Computed values

Calculations on YZnSn(10-13) surface (P6<sub>3</sub>/mmc, hexagonal) with DFT (r2SCAN) yield a γ<sub>surf</sub> of 1.2 J/m².

Calculations on Ni<sub>5</sub>Zn<sub>2</sub>Si(221) surface (Cmmm, orthorhombic) with the study of adsorption in HSE06+D4 (starting from r²SCAN's structures) yield an adsorption energy of hydrogen from HSE06 with the D4 dispersion correction of -0.96 eV, an adsorption energy of sulfur from HSE06 with the D4 dispersion correction of -2.26 eV and a difference in adsorption energies ΔE<sub>ads</sub>(H) − ΔE<sub>ads</sub>(S) from D4-corrected HSE06 of 1.30 eV.

With r²SCAN+rVV10, we obtain for Ta2Cr (I4/mmm) a magnetization M of 0.1 μB per atom.

Calculations on Tm<sub>2</sub>Ti<sub>2</sub>O<sub>7</sub> (Fd-3m, cubic) with hybrid DFT (HSE06) (remark: 4f levels left out) yield a calculated band-gap energy of 4.4 eV.